K2Mg2Te3 (Cmme, No. 67), Li-for-Mg substitution by the study of a defect (r2SCAN, against HSE06's band edges, with one trapped carrier's self-interaction removed) -> E_form (mid-gap Fermi level, growth conditions favoring the defect) -0.07 eV
Si7C3O2N4 (Cmc21), interstitial Cl by the study of a defect (r2SCAN, against HSE06's band edges) -> E_form (mid-gap Fermi level, growth conditions favoring the defect) 4.77 eV, chlorine interstitial defect formation energy relative to the pure element, with the Fermi level at midgap 3.11 eV
ZrOSe (P2_13, No. 198), N-for-O substitution by the study of a defect (r2SCAN+rVV10, against HSE06's band edges) -> E_form (mid-gap Fermi level, growth conditions favoring the defect) 0.49 eV
LuOF (P4/nmm), interstitial Na by the study of a defect (r2SCAN, against HSE06's band edges, with one trapped carrier's self-interaction removed) -> E_form (mid-gap Fermi level, growth conditions favoring the defect) 0.82 eV, sodium interstitial defect formation energy relative to the pure element, with the Fermi level at midgap 0.82 eV